Computed values

formula & theory & remark & result \\
\hline
gas-phase MoOCl$_3$ + HN(CH$_3$)$_2$ ⟶ MoO(N(CH$_3$)$_2$)Cl$_2$ + HCl & CCSD(T)//ωB97X-D3(BJ) & the same calculation in ωB97M-V missed its lab check on transition metals' reaction enthalpies & enthalpy of reaction at 298 K -12.4 kJ/mol \\
the gas-phase abstraction Al(CH3CH(CH3)O)(CH3)2 + H → Al(CH3CH(CH2)O)(CH3)2 + H2 & PW6B95-D3(BJ)//ωB97X-D3(BJ) & - & enthalpy of reaction at 298 K -5.7 kJ/mol \\
bimolecular gas-phase O-transfer step from Rh(CH$_2$CHCH$_2$)(CO)$_2$ + N$_2$O to RhO(CH$_2$CHCH$_2$)(CO)$_2$ + N$_2$ & CCSD(T)//ωB97X-D3(BJ) & the same calculation in ωB97M-V missed its lab check on transition metals' reaction enthalpies; a species has a lower, rearranged form & enthalpy of reaction at 298 K -8.9 kJ/mol \\
protonolysis reaction SiBr$_4$(g) + CH$_3$CH(CH$_3$)OH(g) → SiBr$_3$OCH(CH$_3$)$_2$(g) + HBr(g) & PBE0-D3(BJ)//ωB97X-D3(BJ) & - & enthalpy of reaction at 298 K -31.7 kJ/mol \\
Ta(CH$_3$O)$_5$ + SiH$_4$ → Ta(CH$_3$O)$_4$(SiH$_3$) + CH$_3$OH (silylation, gas phase) & ωB97M-V//ωB97X-D3(BJ) & not checked against measurements & enthalpy of reaction at 298 K 129.6 kJ/mol; reaction free energy ΔG at 100 °C and 1 bar 120.0 kJ/mol; reaction free energy ΔG at 200 °C and 1 bar 117.4 kJ/mol; reaction free energy ΔG at 300 °C and 1 bar 114.8 kJ/mol; reaction free energy ΔG at 400 °C and 1 bar 112.2 kJ/mol \\
vapor-phase conversion of VCl$_4$ and Al(C$_2$H$_5$)$_3$ into V(C$_2$H$_5$)Cl$_3$ and Al(C$_2$H$_5$)$_2$Cl by exchange of ligands & PW6B95-D3(BJ)//ωB97X-D3(BJ) & not checked against measurements & enthalpy of reaction at 298 K -71.3 kJ/mol \\
vapor-phase conversion of TaHBr$_4$ and BH$_3$ into TaH$_2$Br$_3$ and BH$_2$Br by exchange of ligands & CCSD(T)//ωB97X-D3(BJ) & not checked against measurements & enthalpy of reaction at 298 K 55.0 kJ/mol \\
gas-phase conversion of W(OH)3Cl3 to W(OH)4Cl2 via protonolysis by H2O with release of HCl & r2SCAN-D4//ωB97X-D3(BJ) & the same calculation in ωB97M-V missed its lab check on transition metals' reaction enthalpies & enthalpy of reaction at 298 K -4.1 kJ/mol \\
protonolysis reaction BBr$_2$F(g) + HF(g) → BBrF$_2$(g) + HBr(g) & PW6B95-D3(BJ)//ωB97X-D3(BJ) & - & enthalpy of reaction at 298 K -77.5 kJ/mol \\
abstraction reaction ReCl$_5$ + CH$_3$ → ReCl$_4$ + CH$_3$Cl in the gas phase & PW6B95-D3(BJ)//ωB97X-D3(BJ) & the same calculation in ωB97M-V missed its lab check on transition metals' reaction enthalpies; strong spin-orbit coupling is left out & enthalpy of reaction at 298 K -88.6 kJ/mol \\
gas-phase ligand redistribution reaction SiH(CH$_3$)$_2$(N(CH$_3$)$_2$) + SiH$_4$ → SiH$_2$(CH$_3$)(N(CH$_3$)$_2$) + SiH$_3$CH$_3$ & PBE0-D3(BJ)//ωB97X-D3(BJ) & not checked against measurements & enthalpy of reaction at 298 K 5.9 kJ/mol \\
gas-phase abstraction Ru(MeCp)2 + H → Ru(cyclo[C(CH2)CHCHCHCH])(MeCp) + H2 & ωB97M-V//ωB97X-D3(BJ) & this method missed its lab check on transition metals' reaction enthalpies & enthalpy of reaction at 298 K -41.0 kJ/mol; reaction free energy ΔG at 100 °C and 1 bar -50.1 kJ/mol; reaction free energy ΔG at 200 °C and 1 bar -52.8 kJ/mol; reaction free energy ΔG at 300 °C and 1 bar -55.6 kJ/mol; reaction free energy ΔG at 400 °C and 1 bar -58.5 kJ/mol \\